With r2SCAN+U with the gap of HSE06, with independent particles, we obtain for Fe2O(SO4)2 [Cmce, orthorhombic] a k_film(248 nm) of 0.82 and an index of refraction of the film at 248 nm of 2.27.

Calculations on Sc4HfN4 [I4/m, tetragonal] with r2SCAN, with independent particles yield a k_film(248 nm) of 1.21 and an index of refraction of the film at 248 nm of 2.24.